With r2SCAN+rVV10, we obtain for K3Y2PaS6 (space group C2/m) a magnetic moment of 0.00 μB/atom. With r2SCAN meta-GGA, we obtain for ZrNi4Ag (space group F-43m) a magnetic moment of 0.00 μB/atom.